formula, space group, case, method, computed band gap [eV]
NaH3N3C3O3Cl, #160, ε_biax = -0.75% in the (0001) plane, evGW@r2SCAN, 9.54
V4Mo, R-3m, at 16 GPa, r2SCAN+SOC, 0.00
SnCd4S2Te3, #160, -, DSH, 1.24
Ba4SbCl5, #71, in the Ba4AsCl5 lattice, vdW-DF-C09, 1.23